HSE06 hybrid DFT run on MgSe (space group P42/mnm, tetragonal) finished: a = 7.174 Å, lattice parameter c = 4.261 Å, mass per unit volume = 3.129 g/cm³, average nearest-neighbor distance ⟨dNN⟩ = 2.555 Å, average distance between Mg and its 4 nearest neighbours = 2.574 Å; vs measured: MgSe (phase not stated): density 4.21 g/cm³
WC run on Cr3Si-type Ti3Pt (remark: doubtful: it includes the strain energy of another functional's geometry) finished: heat of formation = -0.7 eV/atom
r2SCAN meta-GGA run on LaPdGa2Ge (space group Imm2, orthorhombic) finished: N(E) within ~0.4 eV of EF = 0.251 states/eV per atom
r2SCAN meta-GGA run on Ti10VCr (space group P-62m), 1 + 1 superlattice finished: net magnetic moment μ = 0.3 μ_B/atom
DFT (PBEsol) run on KTiO3 (space group C2/m, monoclinic) (remark: doubtful) finished: harmonic average of the effective mass of holes over crystal directions = 3.093 m_0
HSE06 hybrid DFT run on NbPd3 (space group Pmmn, orthorhombic) (remark: doubtful: it includes the strain energy of another functional's geometry) finished: heat of formation = -0.5 eV/atom
r²SCAN+D3(BJ) run on Zr2MoWSe8 (space group Pm, monoclinic), (2,2) superlattice finished: average distance between Mo and its 6 nearest neighbours = 2.563 Å, average distance between W and its 6 nearest neighbours = 2.563 Å
DFT (PBEsol) run on InAl2NAsP (space group Pc, monoclinic), (2,2) superlattice finished: heat of formation = -0.4 eV/atom
HISS run on Mg2Ga2S5, 2D sheet, parallel bilayer, S-on-S stacking finished: IP = 6.5 eV
PET-OMAD-S (machine-learned potential) run on LaScPd2Ga2 (space group P-3m1, trigonal) finished: Hill-averaged shear modulus GH = 18.96 GPa, E_VRH = 53.14 GPa, elastic modulus C11 = 160.5 GPa, elastic modulus C12 = 96.05 GPa, elastic modulus C13 = 61.53 GPa, elastic modulus C33 = 95.83 GPa
N12 run on YSi3 (space group Cmcm) finished: heat of formation = -0.5 eV/atom
r²SCAN+rVV10 run on BiNbO4 (space group Cmc21) finished: median energy of optical transitions = 6.187 eV